Calculated properties

monoclinic SnGeSeTe (space group Pm), neutral Te vacancy (VTe), supercell of 32 atoms
functional: PBEsol
mean radial shift ⟨Δr⟩ of the defect's first neighbours (negative if inward): -0.195 Å
max. displacement of host atoms: 0.637 Å

BaSrAg2Zn2 (space group P-3m1), neutral Sr vacancy, 24-atom cell
functional: PBEsol
mean density of states in a window of roughly ±0.4 eV centred on EF: 0.632 states/eV per atom

triclinic SrLaGa2 (space group P-1), In at the Ga position (InGa) (8-fold site), 1/16 substitution
functional: HSE06
mean density of states in a window of roughly ±0.4 eV centred on EF: 0.524 states/eV per atom

antifluorite lithium sulphide (space group Fm-3m), (110) surface, 4.0 Å slab
functional: r²SCAN
calculated min. direct gap: 4.017 eV